According to r²SCAN, strontium ferrate(VI) in I41/amd (element: O) has an energy to create one oxygen vacancy on a crystal facet of 1.14 eV. According to r2SCAN+U, Fe2MoO12W2 in P-1 has an energy to create one oxygen vacancy on a crystal facet of 3.68 eV. At the r2SCAN+U level, Fe7O12Zn2 in I41/amd shows an energy to create one oxygen vacancy on a crystal facet of 3.19 eV. At the r2SCAN+U+rVV10 level, Ca7CuO32W8 in P-4 (element: O) shows an energy to create one oxygen vacancy on a crystal facet of 4.06 eV. According to r²SCAN, Na3Bi2O6 in C2 (element: O, face: (1 0 -2)) has an energy to create one oxygen vacancy on a crystal facet of 0.03 eV. At the r2SCAN+U level, As2FeKO7 in P21/c (element: O, face: (0 0 1)) shows an energy to create one oxygen vacancy on a crystal facet of 1.28 eV. At the r2SCAN+U level, TiV2MoO10 in P21 (element: O, face: (1 0 0)) shows an energy to create one oxygen vacancy on a crystal facet of 2.06 eV. At the r2SCAN+U level, cesium ferrate(VI) in Pnma (element: O) shows an energy to create one oxygen vacancy on a crystal facet of 1.07 eV. According to r2SCAN+U, CaFe2HO9P2 in Pbam has an energy to create one oxygen vacancy on a crystal facet of 4.47 eV. According to r²SCAN, CeMgSc4Nb6O24 in P-1 (element: O) has an energy to create one oxygen vacancy on a crystal facet of 4.33 eV. According to r²SCAN, O6Tl2W in P2/c has an energy to create one oxygen vacancy on a crystal facet of 0.53 eV. At the r²SCAN level, Gd2W3O12 in Pbcn shows an energy to create one oxygen vacancy on a crystal facet of 4.59 eV. According to r2SCAN+U, orthorhombic Fe2O12W3 (element: O) has an energy to create one oxygen vacancy on a crystal facet of 4.03 eV. At the r2SCAN+U with 3.5 eV on Fe level, Fe2Mo3O12 in Pbcn (element: O, u: Fe 3.5) shows an energy to create one oxygen vacancy on a crystal facet of 3.39 eV. According to r²SCAN, BiO7TlY2 in P21/c (element: O) has an energy to create one oxygen vacancy on a crystal facet of 0.35 eV. According to r2SCAN+U, CuAu2V3O12 in C2/c (element: O) has an energy to create one oxygen vacancy on a crystal facet of 0.51 eV. At the r2SCAN+U level, MgMnO8V2 in C2/m (element: O) shows an energy to create one oxygen vacancy on a crystal facet of 0.12 eV. According to r²SCAN, CsBiWO6 in Pnma (element: O, face: (0 1 1)) has an energy to create one oxygen vacancy on a crystal facet of -0.15 eV. At the r2SCAN+U level, Ba10CoMo9O40 in I-4 (element: O, face: (0 0 1)) shows an energy to create one oxygen vacancy on a crystal facet of -0.56 eV. At the r2SCAN+U level, Fe13O20 in P21/c (element: O) shows an energy to create one oxygen vacancy on a crystal facet of 2.12 eV. At the r2SCAN+U level, copper(II) molybdate-III (element: O) shows an energy to create one oxygen vacancy on a crystal facet of 2.85 eV. According to r²SCAN, Mo2O7Zn in P21 has an energy to create one oxygen vacancy on a crystal facet of 3.81 eV. At the r2SCAN+U level, As2FeLiO7 in C2 (element: O, face: (1 3 2)) shows an energy to create one oxygen vacancy on a crystal facet of 0.77 eV. At the r²SCAN level, BaPaTaO6 in P312 (element: O) shows an energy to create one oxygen vacancy on a crystal facet of 5.95 eV. According to r2SCAN+U, Na2NiO3 in Fddd (element: O) has an energy to create one oxygen vacancy on a crystal facet of 0.92 eV. According to r²SCAN, MoO8Sb2 in P21 (element: O, face: (0 0 1)) has an energy to create one oxygen vacancy on a crystal facet of -0.59 eV. According to r²SCAN, O4SrTl2 in Pnma (element: O, face: (1 1 0)) has an energy to create one oxygen vacancy on a crystal facet of 0.79 eV. At the r²SCAN level, CoMnO10Si2Sr2 in P21 shows an energy to create one oxygen vacancy on a crystal facet of 1.11 eV. At the r2SCAN+U level, FeLi2O3 in C2/m (element: O, face: (0 0 1)) shows an energy to create one oxygen vacancy on a crystal facet of 0.55 eV. At the r²SCAN level, Ni2O6Sr3 in R-3c (element: O) shows an energy to create one oxygen vacancy on a crystal facet of 1.81 eV. According to r²SCAN, Ag2O12Sr7 in R32 (element: O) has an energy to create one oxygen vacancy on a crystal facet of -0.04 eV. According to r2SCAN+U, AgMo2O7 in P21 (element: O) has an energy to create one oxygen vacancy on a crystal facet of 0.20 eV.